Simulation summary

At the r²SCAN+rVV10 level, AlMe2Cl adsorbed on amorphous SiO2 with 4.1 F per nm² (associative (non-dissociative) adsorption at 0.69 nm⁻²) (remark: one small patch, and a learned potential made the glass; the surface is metastable, as it has a lower form; at best metastable, as a reacted form is lower in r2SCAN+rVV10) shows a surface deformation energy of 0.09 eV, an adsorbate distortion energy of 0.11 eV, an adsorbate-surface interaction energy E$_{int}$ at the adsorbed geometry of -0.91 eV and a nonlocal correlation contribution to the adsorption energy (dispersion) of -0.35 eV.